rev-vdW-DF2 predicts that an ordered monolayer of the thiol C18H38S (R-SH → RS* + ½ H2, R = octadecyl) on clean Pt(111) (coverage 3.75 molecules nm⁻², 1 per surface cell) (remark: not checked against measurements) has an energy of reaction per attached molecule starting from the unfunctionalised substrate and the gas (negative if downhill) of -3.10 eV, a reaction energy per unit area relative to the uncoated surface and gas-phase molecules (negative = favorable) of -11.6 eV/nm² and a work function Φ of the uncoated substrate of 5.97 eV.

PBE0-D3(BJ)//ωB97X-D3(BJ) predicts that dissociative ionization of gaseous GaHI into GaI + H⁺ + 2 e⁻ by electron impact (remark: not checked against measurements) has a 0 K thermochemical limit for the reaction of 14.70 eV.

ωB97M-V with measured sublimation enthalpies and rev-vdW-DF2's formation energy of the solid gives the reaction Ti(N(CH3)2)3Cp(g) + 3/2 [AlI3]2(g) + 11/2 H2(g) → Al3Ti(s) + 3 CH3NCH2(g) + 5/2 C2H4(g) + 9 HI(g) (remark: this method missed its lab check) a ΔH_rxn(298 K) of 13.17 eV.

rev-vdW-DF2 predicts that hexagonal trititanium aluminide (P6₃/mmc) has an E_f of -0.3 eV per atom. When Ti3Al (P63/mmc) is measured, the formation enthalpy is -23.5 kcal/mol (298 K).